monoclinic Sr<sub>2</sub>SiS<sub>4</sub> (space group P2<sub>1</sub>/m), (1 1 -2) face by r2SCAN+rVV10 => specific surface energy 0.6 J/m^2
delta-TaN (space group Fm-3m) by r²SCAN => spectral bandwidth of optical hyperbolicity 0.00 eV, metric chroma (C*) 2, CIE L* 96, a* value 2, minimum plasma frequency over polarization directions 10.99 eV, plasma frequency anisotropy ω<sub>p</sub>,mid/ω<sub>p</sub>,max along the principal axes 1